| crystal | symmetry | case | functional | remark | result |
|---|---|---|---|---|---|
| LaMo2Si2C | P4/mmm | - | r2SCAN | - | formation energy -0.53 eV/atom |
| CaY2F8 | C2/m | - | PBEsol | without LO-TO splitting | highest zone-center phonon 522 cm-1 |
| Na2MgZrTe4 | P2/m | - | r2SCAN | - | formation energy -1.10 eV/atom |
| FePdPt2 | P4/mmm | - | SevenNet-l3i5 (machine-learned potential) | - | volume 14.8 Å³/atom |
| Zr3Ti6CN2 | C2/m | +0.8% biaxial strain in the (001) plane | r2SCAN | - | lowest optical phonon at the zone centre (negative if imaginary) 117.9 cm⁻¹ |
| MgHgTe2 | P3m1 | at 4 GPa | r2SCAN | - | change in volume -8.175 % |
| PtCu | P4/mmm | - | r2SCAN | - | volume 13.5 Å³/atom |
| VNiSi | P6_3/mmc | - | PBEsol | - | elastic Debye temperature 564.5 K |